Calculated properties

## monoclinic Lu₄Al₂O₉, compare: mixture
BEEF-vdW against the same mixture relaxed again results
BEEF-vdW energy relative to the mixture of competing phases: 22 meV/atom

## monoclinic ScNbO₄ (space group No. 15)
the study of doping limits (r2SCAN, against HSE06's band edges) results
p-type doping limit above the VBM: 1.81 eV